{"compound": "Li₅PO", "space_group": "P4/mmm", "method": "LDA", "electron effective mass [m₀]": 0.49}
{"compound": "Ag₂MnGaSe₄", "space_group": "C2", "method": "TM", "D(E) averaged from about 0.4 eV below to about 0.4 eV above EF [states/eV per atom]": 0.311, "spin polarization near EF [%]": 91.88, "max. atomic spin moment ms [Bohr magnetons]": 3.875}
{"compound": "Fe₄Sb₄Se₃S", "space_group": "P1", "system": "at 5 GPa", "method": "LDA", "theoretical lowest direct bandgap [eV]": 0.622}
{"compound": "CaYLi₂Ga₂", "space_group": "P3̄m1", "method": "vdW-DF2", "D(E) averaged from about 0.2 eV below to about 0.2 eV above EF [states/eV per atom]": 0.725}
{"compound": "Mo2RhNi", "space_group": "Pmmn", "method": "r²SCAN", "formation enthalpy [eV per atom]": -0.09}
{"compound": "VAu6Cu", "space_group": "P4/mmm", "method": "PBEsol", "average volume per atom [Å^3/atom]": 16.4}
{"compound": "Pu₂SOF₂", "space_group": "P4̄m2", "system": "P-4m2 order with 67% unlike pairs", "method": "HSE12", "total magnetic moment per atom [Bohr magnetons per atom]": 1.67}
{"compound": "Ru4Co2MnNi", "space_group": "Amm2", "method": "PET-OMat-S (machine-learned potential)", "frequency of the lowest Γ-point optical mode (negative values denote imaginary frequencies) [cm^-1]": 102.7}
{"compound": "Ba₂Ag₂Te₂Se", "space_group": "C2/m", "method": "r²SCAN", "calculated density [g/cm³]": 5.738, "average nearest-neighbour interatomic distance [Å]": 2.874, "length of lattice vector a [Å]": 15.17, "b lattice parameter [Å]": 4.775, "c [Å]": 7.052, "conventional unit cell angle β [°]": 110.9}
{"compound": "C₉H₃Cl₂NO₂S", "space_group": "C2/c", "system": "at 3 GPa", "method": "LDA", "remark": "doubtful", "harmonic average of the effective mass of holes over crystal directions [m₀]": 4.888}
{"compound": "Sc₅Ni₄Ga", "space_group": "P4/mmm", "method": "PBEsol+DMFT", "largest long-lived d-shell local moment in the paramagnetic state [Bohr magnetons]": 0.066, "max. d-shell μ_inst [Bohr magnetons]": 1.018, "m*/m_band": 1.145}
{"compound": "Zn₇BeSe₇Te", "space_group": "P3m1", "method": "HSE06", "formation enthalpy [eV per atom]": -0.80}
{"compound": "WMoPt₂", "space_group": "Cmmm", "method": "PBEsol", "remark": "without LO-TO splitting", "maximum zone-center phonon frequency (no LO-TO splitting) [cm^-1]": 196}
{"compound": "β-cristobalite silicon(IV) oxide", "space_group": "I4̄2d", "system": "+2.4% biaxial strain in the (100) plane", "method": "HSE06+BSE", "lowest direct exciton binding energy [eV]": 1.345, "index of refraction n at a wavelength of 589 nm accounting for electron-hole attraction": 1.503, "measured": "unstrained SiO2 (amorphous, fused quartz): refractive index = 1.46 (visible); unstrained SiO2 (α-quartz, P3121): exciton binding energy = 0.6 eV (single crystal, approximate, absorption edge minus first exciton peak)"}
{"compound": "Hg₂Mg₃SSe₄", "space_group": "R3m", "method": "HSE06", "length of lattice vector a [Å]": 4.241, "c [Å]": 51.66, "calculated density [g/cm³]": 5.088, "average nearest-neighbour interatomic distance [Å]": 2.564, "shortest center-to-vertex distance in the S coordination polyhedron [Å]": 2.447, "maximum distance from S to its first-shell neighbors [Å]": 2.582}
{"compound": "fcc argon", "system": "at 4 GPa", "method": "rVV10", "average volume per atom [Å^3/atom]": 25.5}